{"compound": "the third intermediate in the aqueous cleavage of the Sc-O bond of Sc(OH)2(H2O)-OSc(OH)2(H2O) (a cluster model of Sc2O3) by HF2⁻", "system": "3 further explicit waters, etchant at 1 mol/L, a path on which the metal first binds the new group; at this point: with the bond whole and a new group other than water on the metal", "method": "ωB97M-V/SMD//B3LYP-D4", "Sc(central)–O(leaving) Wiberg index": 0.22, "IAO partial charge of the central Sc [e]": 1.41, "IAO-derived partial atomic charge on the O being displaced [e]": -0.71}